{"compound": "single Fe adatom on the Au(111) surface", "method": "transition-state theory on RPBE with r²SCAN+rVV10's prefactor", "remark": "the same calculation in r2SCAN+rVV10 missed its lab check on barriers", "hopping rate per path in the easiest direction at 25 °C [s⁻¹]": 1e+11}
{"compound": "a single Zr adatom on monolayer MoSe2", "method": "transition-state theory on HSE06//r²SCAN+rVV10 with r²SCAN+rVV10's prefactor", "remark": "the same calculation in r2SCAN+rVV10 missed its lab check on barriers; the adatom is metastable, as it's lower once it enters or rearranges the surface", "hopping rate per path in the easiest direction at 25 °C [s⁻¹]": 1600, "hopping rate per path in the easiest direction at 100 °C [s⁻¹]": 150000, "hopping rate per path in the easiest direction at 250 °C [s⁻¹]": 2.6e+07, "hopping rate per path in the easiest direction at 400 °C [s⁻¹]": 4.4e+08}
{"compound": "single Na adatom on the Pt(100) surface", "method": "transition-state theory on RPBE with r²SCAN+rVV10's prefactor", "remark": "the same calculation in r2SCAN+rVV10 missed its lab check on barriers", "hopping rate per path in the easiest direction at 25 °C [s⁻¹]": 3.9e+09, "hopping rate per path in the easiest direction at 100 °C [s⁻¹]": 1.4e+10, "hopping rate per path in the easiest direction at 250 °C [s⁻¹]": 6.3e+10}
{"compound": "single Rh adatom on the Ag(100) surface", "method": "transition-state theory on RPBE with r²SCAN+rVV10's prefactor", "remark": "the same calculation in r2SCAN+rVV10 missed its lab check on barriers", "hopping rate per path in the easiest direction at 25 °C [s⁻¹]": 0.0027, "hopping rate per path in the easiest direction at 100 °C [s⁻¹]": 2.9, "hopping rate per path in the easiest direction at 250 °C [s⁻¹]": 8200, "hopping rate per path in the easiest direction at 400 °C [s⁻¹]": 670000}
{"compound": "a single W adatom on Rh(111) under 3% of biaxial tension", "method": "transition-state theory on r²SCAN+rVV10 with PBEsol's prefactor", "remark": "not checked against measurements; the slab's magnetism may be an artefact", "hopping rate per path in the easiest direction at 25 °C [s⁻¹]": 24000, "hopping rate per path in the easiest direction at 100 °C [s⁻¹]": 1e+06, "hopping rate per path in the easiest direction at 250 °C [s⁻¹]": 7.1e+07, "hopping rate per path in the easiest direction at 400 °C [s⁻¹]": 7.5e+08}
{"compound": "single Ge adatom on the Al(110) surface", "method": "transition-state theory on RPBE with r²SCAN+rVV10's prefactor", "remark": "the same calculation in r2SCAN+rVV10 missed its lab check on barriers", "hopping rate per path in the easiest direction at 25 °C [s⁻¹]": 18, "hopping rate per path in the easiest direction at 100 °C [s⁻¹]": 3000, "hopping rate per path in the easiest direction at 250 °C [s⁻¹]": 1.1e+06, "hopping rate per path in the easiest direction at 400 °C [s⁻¹]": 2.8e+07}
{"compound": "isolated cobalt adatom on the (110) surface of tantalum subjected to 3% tensile biaxial strain", "method": "transition-state theory on r²SCAN+rVV10", "remark": "not checked against measurements; functionals disagree on its spin", "hopping rate per path in the easiest direction at 25 °C [s⁻¹]": 1800, "hopping rate per path in the easiest direction at 100 °C [s⁻¹]": 130000, "hopping rate per path in the easiest direction at 250 °C [s⁻¹]": 1.7e+07, "hopping rate per path in the easiest direction at 400 °C [s⁻¹]": 2.5e+08}
{"compound": "single Si adatom on the Ir(100) surface", "method": "transition-state theory on r²SCAN+rVV10", "remark": "this method missed its lab check on barriers", "hopping rate per path in the easiest direction at 25 °C [s⁻¹]": 3.7e-10, "hopping rate per path in the easiest direction at 100 °C [s⁻¹]": 1.1e-05, "hopping rate per path in the easiest direction at 250 °C [s⁻¹]": 1.5, "hopping rate per path in the easiest direction at 400 °C [s⁻¹]": 1100}
{"compound": "one V adatom on pristine θ-TaN(0001) with Ta termination", "method": "transition-state theory on RPBE with rev-vdW-DF2's prefactor", "remark": "the same calculation in r2SCAN+rVV10 missed its lab check on barriers; only a scale, as the barrier is under 3 kT", "hopping rate per path in the easiest direction at 250 °C [s⁻¹]": 1.3e+11, "hopping rate per path in the easiest direction at 400 °C [s⁻¹]": 2.4e+11}
{"compound": "single Co adatom on Mo(110) with Mg in a quarter of its top layer", "method": "transition-state theory on PBEsol with r²SCAN+rVV10's prefactor", "remark": "not checked against measurements; functionals disagree on its spin; the added element's arrangement is assumed", "hopping rate per path in the easiest direction at 25 °C [s⁻¹]": 2.3e-10, "hopping rate per path in the easiest direction at 100 °C [s⁻¹]": 7.9e-06, "hopping rate per path in the easiest direction at 250 °C [s⁻¹]": 1.1, "hopping rate per path in the easiest direction at 400 °C [s⁻¹]": 820}
{"compound": "Mg monomer on bare TiN(100)", "method": "transition-state theory on rev-vdW-DF2 with r²SCAN+rVV10's prefactor", "remark": "the same calculation in r2SCAN+rVV10 missed its lab check on barriers; the search for paths was incomplete; the program warned about an electronic state", "hopping rate per path in the easiest direction at 25 °C [s⁻¹]": 3.7e+09, "hopping rate per path in the easiest direction at 100 °C [s⁻¹]": 1.7e+10, "hopping rate per path in the easiest direction at 250 °C [s⁻¹]": 1e+11, "hopping rate per path in the easiest direction at 400 °C [s⁻¹]": 2.7e+11}
{"compound": "a single Ti adatom on bare WC(0001), ending in W", "method": "transition-state theory on rev-vdW-DF2 with r²SCAN+rVV10's prefactor", "remark": "the same calculation in r2SCAN+rVV10 missed its lab check on barriers; only a scale, as the barrier is under 3 kT", "hopping rate per path in the easiest direction at 250 °C [s⁻¹]": 1.5e+11, "hopping rate per path in the easiest direction at 400 °C [s⁻¹]": 2.8e+11}
{"compound": "a single Ge adatom on Hf(0001)", "method": "transition-state theory on RPBE with PBEsol's prefactor", "remark": "the same calculation in r2SCAN+rVV10 missed its lab check on barriers; the slab's magnetism may be an artefact", "hopping rate per path in the easiest direction at 25 °C [s⁻¹]": 4e+07, "hopping rate per path in the easiest direction at 100 °C [s⁻¹]": 3.6e+08, "hopping rate per path in the easiest direction at 250 °C [s⁻¹]": 4.6e+09, "hopping rate per path in the easiest direction at 400 °C [s⁻¹]": 1.9e+10}
{"compound": "a single Fe adatom on monolayer WS2", "method": "transition-state theory on PBEsol with r²SCAN+rVV10's prefactor", "remark": "the same calculation in r2SCAN+rVV10 missed its lab check on barriers", "hopping rate per path in the easiest direction at 25 °C [s⁻¹]": 9.8e-05, "hopping rate per path in the easiest direction at 100 °C [s⁻¹]": 0.24, "hopping rate per path in the easiest direction at 250 °C [s⁻¹]": 1700, "hopping rate per path in the easiest direction at 400 °C [s⁻¹]": 240000}
{"compound": "isolated Re atom on Cl–Si(111) with one Cl bonded to every outermost Si atom", "method": "transition-state theory on HSE06//r²SCAN+rVV10 with r²SCAN+rVV10's prefactor", "remark": "the same calculation in r2SCAN+rVV10 missed its lab check on barriers; it has partly or wholly broken a bond of the surface; the program warned about an electronic state; assumes that the spin changes freely along the path", "hopping rate per path in the easiest direction at 25 °C [s⁻¹]": 2.2, "hopping rate per path in the easiest direction at 100 °C [s⁻¹]": 640, "hopping rate per path in the easiest direction at 250 °C [s⁻¹]": 420000, "hopping rate per path in the easiest direction at 400 °C [s⁻¹]": 1.5e+07}
{"compound": "a single Fe adatom on Nb(110)", "method": "transition-state theory on RPBE with r²SCAN+rVV10's prefactor", "remark": "the same calculation in r2SCAN+rVV10 missed its lab check on barriers; functionals disagree on its spin", "hopping rate per path in the easiest direction at 25 °C [s⁻¹]": 1.1e+07, "hopping rate per path in the easiest direction at 100 °C [s⁻¹]": 1.2e+08, "hopping rate per path in the easiest direction at 250 °C [s⁻¹]": 1.9e+09, "hopping rate per path in the easiest direction at 400 °C [s⁻¹]": 8.6e+09}